First-principles data

| Formula | System | Method | Remark | Result |
|---|---|---|---|---|
| methylated amorphous SiO2 (a model of SiOCH), with 2.8 Si-CH3 and 1.4 OH per nm² | reaction O-H* + Ir(acac)3 → O-Ir(acac)2* + Hacac (Ir(acac)3 = tris(acetylacetonato)iridium) at a full inhibitor layer of (dimethylamino)trimethylsilane (bound by SiMe3(NMe2) + H* → SiC3H9* + C2H7N; 0.7 per nm²), 1.45 nm² cell, gas at 10 Pa | transition-state theory on r2SCAN+rVV10 | not checked against measurements; crowded by its periodic images; one patch of a glass that a learned potential made; the slab may have a lower form; with estimated vibrations | log10 of the net rate per site in s⁻¹, ignoring competing reactions (150 °C) -25.9; log10 of the net rate per site in s⁻¹, ignoring competing reactions (250 °C) -20.9; log10 of the net rate per site in s⁻¹, ignoring competing reactions (350 °C) -17.6 |
| a-HfO$_{2}$ with an OH site density of 6.7 sites/nm² | (cyclopentadienyl)tris(dimethylamido)zirconium adsorbed on a full inhibitor layer of butanethiol (bound by BuSH + OH* → C4H9S* + H2O; 3.3 per nm²), less one molecule per cell,, cell footprint 1.19 nm² | transition-state theory on ωB97M-V//r2SCAN+rVV10 | not checked against measurements; one patch of a glass that a learned potential made; with estimated vibrations | Arrhenius activation energy of molecular desorption (250 °C) 1.02 eV; log10 of the rate constant of molecular desorption in s⁻¹ (150 °C) 6.9; log10 of the rate constant of molecular desorption in s⁻¹ (250 °C) 9.2; log10 of the rate constant of molecular desorption in s⁻¹ (350 °C) 10.8 |
| clean (0001) facet of Ru | reaction C8H17S* + H2 → OctSH + H* at a full inhibitor layer of 1-octanethiol (bound by OctSH → C8H17S* + ½ H2; 5.7 per nm²), in-plane cell area 1.57 nm², pressure of the gas 10 Pa | transition-state theory on optB88-vdW//r2SCAN+rVV10 | r2SCAN+rVV10 missed its lab check on layers' densities and losses; a lower path may exist | log10 of the reverse rate constant in s⁻¹ (250 °C) 12.8; log10 of the reaction probability per collision (250 °C) -25.8 |
| amorphous Si3N4 with 4.3 NH2 and 4.3 NH per nm² | reaction N-H* + MoO2Cl2 → N-MoO2Cl* + HCl at a full inhibitor layer of octylphosphonic acid (bound by OctPO3H2 + NH2* → PC8H18O3* + NH3; 4.3 per nm²), 1.16 nm² cell, gas at 10 Pa | transition-state theory on optB88-vdW//r2SCAN+rVV10 | not checked against measurements; from a constrained structure, not a true saddle; its edge-sharing tetrahedra may be unusually reactive; one patch of a glass that a learned potential made; other bonds change too; the slab has a lower form; the true top may be higher; with estimated vibrations | Arrhenius activation energy of the reaction from the adsorbed state (400 °C) 1.95 eV; log10 of the rate constant of the reaction from the adsorbed state in s⁻¹ (400 °C) -2.2; log10 of the reaction probability per collision (400 °C) -16.2 |
| clean (100)-oriented TiN surface | H2 adsorbed on a full inhibitor layer of pivalic acid (bound by tBuCOOH → C5H9O2* + ½ H2; 3.9 per nm²), cell footprint 1.78 nm² | r2SCAN+rVV10 | this method missed its lab check on layers' densities and losses; the reference surface relaxed to a lower form | molecular adsorption energy (negative if bound) -0.22 eV |
| native oxide of Co metal (wurtzite CoO(0001) model, 5.7 bridging OH groups per nm²) | reaction Ru(tmm)(CO)3 → Ru(tmm)(CO)2* + CO (Ru(tmm)(CO)3 = tricarbonyl(trimethylenemethane)ruthenium) at a full inhibitor layer of butylphosphonic acid (bound by BuPO3H2 → PC4H10O3* + H*; 2.8 per nm²), less one molecule per cell,, cell footprint 1.40 nm² | rev-vdW-DF2//r2SCAN+rVV10 | not checked against measurements; an unconfirmed saddle; this method nearly closes the oxide's gap | transition-state energy (relative to the separated reactants) 1.11 eV; activation barrier (from the adsorbed state) 1.95 eV; shift of the transition-state energy by the inhibitor (inhibited less uninhibited surface, each at its best site) 0.21 eV |
| a-Al$_{2}$O$_{3}$ with an OH site density of 7.2 sites/nm² | reaction O-H* + MoCl5 → O-MoCl4* + HCl at a full inhibitor layer of FC6H4NH2 (bound by FC6H4NH2 + OH* → C6H5NF* + H2O; 3.6 per nm²), in-plane cell area 1.11 nm², pressure of the gas 10 Pa | transition-state theory on rev-vdW-DF2//r2SCAN+rVV10 | not checked against measurements; from a constrained structure, not a true saddle; one patch of a glass that a learned potential made; the adsorbed precursor is ionized, so this holds only at about one per cell; the slab has a lower form; with estimated vibrations | log10 of the rate constant of the reaction from the adsorbed state in s⁻¹ (400 °C) -1.1 |
| amorphous MoO$_{3}$, OH coverage 4.1 nm⁻² (native MoOx model) | reaction [C2H5O]* + MoO2Cl2 → Cl* + [C2H5O]MoO2Cl at a full inhibitor layer of ethanol (bound by EtOH + OH* → C2H5O* + H2O; 3.4 per nm²), less one molecule per cell,, in-plane cell area 1.46 nm², pressure of the gas 10 Pa | transition-state theory on rev-vdW-DF2//r2SCAN+rVV10 | not checked against measurements; from a constrained structure, not a true saddle; one patch of a glass that a learned potential made; the constraint may raise the top; the products lie above the transition state; with estimated vibrations | Arrhenius activation energy of the reaction from the adsorbed state (400 °C) 0.62 eV; log10 of the rate constant of the reaction from the adsorbed state in s⁻¹ (400 °C) 8.6; log10 of the reaction probability per collision (400 °C) -4.6 |